DFT results

Calculations on C_i near the SiO$_{2}$/4H-SiC(1$\bar{1}$00) interface (host: amorphous SiO$_{2}$, depth from interface 2: 5.1 Å, coordination at charge +2: 1 O + 1 Si, at charge -2: 1 O + 2 Si) with HSE06 (remark: one site in one model; a metastable level; includes a wider rearrangement of the stack; the defect moves or rebonds away from this site; not converged with the cell's size; this method missed its lab check) yield a transition level above valence band of 4H-SiC (+2/+1) of 1.16 eV, a transition level below conduction band of 4H-SiC (+2/+1) of 1.97 eV, a transition level above valence band of amorphous SiO2 (+2/+1) of 3.53 eV and a transition level below conduction band of amorphous SiO2 (+2/+1) of 3.95 eV.